1. elementary step SiCl2CH3* → CH3* + SiCl2* on CoSi(100) with mixed Co/Si termination: r2SCAN+rVV10//rev-vdW-DF2 (remark: not checked against measurements; the slab's lower magnetic state isn't used) ΔE of reaction with adsorbates at infinite separation 0.23 eV
2. a-HfO2 (6.7 OH/nm²), reaction OH* + BuSH → SBu* + H2O (BuSH = butanethiol), 1.19 nm² cell: rev-vdW-DF2//r2SCAN+rVV10 (remark: not checked against measurements; one patch of a glass that a learned potential made) E(adsorbed products) − E(separated reactants) -0.47 eV, ΔE_rxn (separated reactants → separated products) 0.90 eV, E_des of the gaseous product 1.37 eV
3. CH3NCO* → CH3N* + CO* on Ru(10-11): rev-vdW-DF2 (remark: not checked against measurements) ΔE of reaction with adsorbates at infinite separation -1.25 eV
4. a-SiO2 with 4.1 OH/nm², reaction O-H* + (O)2SiH(NMe2)* → (O)3SiH* + HNMe2 (later ligand exchange; following O-H* + SiH(NMe2)3 → O-SiH(NMe2)2* + HNMe2 and then O-H* + O-SiH(NMe2)2* → (O)2SiH(NMe2)* + HNMe2; the grafted Si is bonded to two O of the surface), 1.45 nm² cell: r2SCAN+rVV10 (remark: not checked against measurements; may be largely strain; one patch of a glass that a learned potential made) ΔE_rxn (separated products) 1.78 eV, ΔE_rxn (adsorbed products, before desorption) 0.19 eV, desorption energy of the gas-phase product 1.59 eV
5. Rh(111) whose terrace holds 1.0 F atoms per nm², etch step *RhF2 + *F → RhF3(g) (the Rh is an adatom, and takes F from the terrace), 0.99 nm² cell: RPBE//r2SCAN+rVV10 (remark: not checked against measurements; a structure isn't fully relaxed; its electronic state is in doubt; r2SCAN+rVV10's magnetism here may be an artefact; the open-shell product is less sure) reaction energy including product desorption 2.31 eV, desorption energy of the volatile product 1.90 eV, desorption energy of the gaseous product from its lowest adsorbed form found 2.43 eV
6. bare W(110), reaction MoCl5 → MoCl4* + Cl* at a full inhibitor layer of iodoethane (bound by EtI → C2H4* + I* + ½ H2; 2.7 per nm²), less one molecule per cell,, 1.48 nm² cell: r2SCAN+rVV10 (remark: not checked against measurements; the inhibitors move aside, over an unknown barrier; the reference layer relaxed to a lower form) E(adsorbed products) − E(separated reactants) -5.73 eV
7. the reaction CH3NH2* → CH3* + NH2* on N/Ti-terminated TiN(100): r2SCAN+rVV10//rev-vdW-DF2 (remark: not checked against measurements) ΔE of reaction with adsorbates at infinite separation -0.01 eV
8. β-Si3N4(0001) with 6.0 NH2 and 6.0 NH per nm², etch step (*N)ZrF3 + HF(g) → *NH + ZrF4(g) (HF breaking the last Zr-N back bond; once the site has reacted with 2 HF; Zr in place of the reacting Si atom; the site also has a dative bond to *NH2), 1.50 nm² cell: r2SCAN+rVV10 (remark: not checked against measurements) ΔE (separated reactants → separated products) 0.34 eV, reaction energy ΔE_r (free reactants to adsorbed products, desorption excluded) -1.67 eV, desorption energy E_des of the volatile product 2.01 eV
9. the reaction Mo(CH2CHCH2)(CO)2* → Mo(CH2CHCH2)(CO)* + CO* on Mo(321): optB88-vdW//rev-vdW-DF2 (remark: this method puts whole depositions too far uphill) ΔE of reaction with adsorbates at infinite separation -0.02 eV
10. a-Ta2O5 (4.7 OH/nm²), reaction O-H* + Si(nPr)(OMe)3 → O-Si(nPr)(OMe)2* + MeOH (Si(nPr)(OMe)3 = trimethoxy(propyl)silane), 1.27 nm² cell: rev-vdW-DF2//r2SCAN+rVV10 (remark: not checked against measurements; one patch of a glass that a learned potential made; other bonds change too; the slab has a lower form) E(adsorbed products) − E(separated reactants) -1.76 eV, ΔE_rxn (separated reactants → separated products) -1.04 eV, E_des of the gaseous product 0.72 eV
11. the reaction HI* + Cl* → HCl* + I* on Cu(111): optB88-vdW//rev-vdW-DF2 (remark: not checked against measurements) ΔE of reaction with adsorbates at infinite separation -0.46 eV
12. otherwise H-covered Si(001)-2×1 with its in-plane lattice constant strained by −1.5%, reaction Cl* + H* → HCl(g) (recombinative desorption) with one atom from each of two neighbouring top atoms that aren't dimerised (SiH-Cl and SiH-H), 2.29 nm² cell: r2SCAN+rVV10 (remark: not checked against measurements) ΔE_rxn (separated products) 0.89 eV, ΔE_rxn (adsorbed products, before desorption) 0.76 eV, desorption energy of the gas-phase product 0.13 eV
13. Al(CH3)2ClF* + RuF4* → Ru(CH3)F4* + Al(CH3)ClF* on RuAl(100) (Al termination): optB88-vdW//rev-vdW-DF2 (remark: this method puts whole depositions too far uphill) ΔE of reaction with adsorbates at infinite separation 0.25 eV
14. hydroxylated monoclinic ZrO2(001), with 7.5 bridging OH per nm², reaction O-H* + O-Hf(C5H5)(NMe2)2* → (O)2Hf(C5H5)(NMe2)* + HNMe2 (later ligand exchange; following O-H* + HfCp(NMe2)3 → O-Hf(C5H5)(NMe2)2* + HNMe2; the grafted Hf is bonded to two O and one OH of the surface), 1.07 nm² cell: ωB97M-V//r2SCAN+rVV10 (remark: not checked against measurements) ΔE_rxn (separated products) 1.06 eV, best-site reaction energy, products separated 0.15 eV, ΔE_rxn (adsorbed products, before desorption) 0.00 eV, desorption energy of the gas-phase product 1.06 eV
15. Ge(111):H (1 H per top Ge), etch step (*Ge)GeI3 → *GeI + GeI2(g) (GeI2 leaving), 1.25 nm² cell: RPBE//r2SCAN+rVV10 (remark: not checked against measurements) reaction energy (to the adsorbed products, before desorption) 0.06 eV
16. elementary step AlClI2* + * → AlClI* + I* on θ-CuAl2(001) with Al termination: rev-vdW-DF2 (remark: this method puts whole depositions too far uphill) ΔE of reaction with adsorbates at infinite separation 0.02 eV
17. the reaction Ni(tmeda)* → Ni* + tmeda* on Ni/Si-terminated NiSi(111), tmeda: tetramethylethylenediamine: rev-vdW-DF2 (remark: this method puts whole depositions too far uphill) ΔE of reaction with adsorbates at infinite separation 0.44 eV
18. the reaction MoO2(NH2)* → MoO(NH)(OH)* on Mo/N-terminated β-Mo2N(001): r2SCAN+rVV10//rev-vdW-DF2 (remark: this method puts whole depositions too far uphill) ΔE of reaction with adsorbates at infinite separation 0.71 eV
19. surface reaction PF(ads) → F(ads) + P(ads) on Co(0001): optB88-vdW//rev-vdW-DF2 (remark: not checked against measurements) ΔE of reaction with adsorbates at infinite separation -0.20 eV
20. loss of one H atom from adsorbed H2O to the Pt(111) surface, leaving OH* and H*: r2SCAN+rVV10//rev-vdW-DF2 (remark: not checked against measurements) ΔE of reaction with adsorbates at infinite separation 0.45 eV
21. elementary step CH2NH* → CH2* + NH* on CoAl(110) with mixed Al/Co termination: optB88-vdW//rev-vdW-DF2 (remark: not checked against measurements) ΔE of reaction with adsorbates at infinite separation -0.12 eV
22. reaction ScCp2Cl* → Sc(cyclo[CCHCHCHCH])CpCl* + H* on Al/Sc-terminated Al3Sc(111): optB88-vdW//rev-vdW-DF2 (remark: this method puts whole depositions too far uphill) ΔE of reaction with adsorbates at infinite separation -0.83 eV
23. the reaction Ta(NH)Cl5* → TaCl5* + NH* on N-terminated ε-TaN(10-11): r2SCAN+rVV10//rev-vdW-DF2 (remark: this method puts whole depositions too far uphill) ΔE of reaction with adsorbates at infinite separation -1.25 eV
24. elementary step Ti(CH3)* → Ti(CH2)* + H* over the silicon-terminated (021) facet of C49-phase TiSi2 (axis convention a < c < b): r2SCAN+rVV10//rev-vdW-DF2 (remark: this method puts whole depositions too far uphill) ΔE of reaction with adsorbates at infinite separation 0.05 eV